## C10H22MnN4O16P4 (P-1), pressurized to 2.5 GPa
HSEsol results
max. atomic spin moment ms: 4.394 Bohr magnetons